First-principles data

first intermediate in the aqueous cleavage of the Ge-N bond of Ge(OH)3-NHGeH3 (a cluster model of germanium oxynitride) by H2O2 (keeping its O-O bond), 3 further explicit waters, etchant at 1 mol/L, associative path; at this point: adduct by ωB97M-V/SMD//B3LYP-D4 -> Wiberg bond index (WBI) for the Ge-N bond to the departing group 0.47, partial charge on the central Ge from IAO population analysis 1.69 e, IAO partial charge of the leaving nitrogen atom -0.86 e
third transition state in the aqueous cleavage of the Ge-N bond of GeF3-NHGe(OH)3 (a cluster model of the oxidised surface of a nitride of Ge) by HF2⁻, 3 further explicit waters, etchant at 1 mol/L, associative path; at this point: 2 H transfers by ωB97M-V/SMD//B3LYP-D4 -> Wiberg bond index (WBI) for the Ge-N bond to the departing group 0.66, partial charge on the central Ge from IAO population analysis 1.82 e, IAO partial charge of the leaving nitrogen atom -1.00 e